formula & case & functional & remark & m_Hirshfeld(Cs) [μB] & total spin moment M_tot [μB] \\
\hline
single Cs atom on unsupported graphene with a six-carbon pore, one hexagon in size, whose 6 pore-edge atoms are substituted by O & as adsorbed & r2SCAN+rVV10 & the spin state depends on the k-mesh & 0.00 & 0.65 \\